Within PBEsol, the band of the N-C stretch of CH2 bonded to C and N (mixed with the N-C stretch of CH3 bonded to N; the highest in wavenumber of 3 such; one mode per cell) at the reacting site before the step O-H* + O-Hf(NEtMe)3* → (O)2Hf(NEtMe)2* + HNEtMe (earlier: Hf(NEtMe)4 binds at O-H and loses NEtMe as HNEtMe) on amorphous SiO2 with 4.1 OH per nm² (1.5 nm² cell) (remark: one small patch, and a learned potential made the glass) is found to have an average bond length for the stretching mode of 1.455 Å. The band of the C-O stretch of CO bonded to Ru (the lower in wavenumber of 2 such; one mode per cell) at the reacting site after the step Ru(dmbd)(CO)3 → Ru(dmbd)(CO)2* + CO (dmbd = 2,3-dimethylbutadiene) on β-Si<sub>3</sub>N<sub>4</sub>(0001) with 6.0 NH<sub>2</sub>/nm² and 6.0 NH/nm² (1.5 nm² supercell) was studied in PBEsol (remark: the product may have lower forms), where its average bond length for the stretching mode equals 1.171 Å.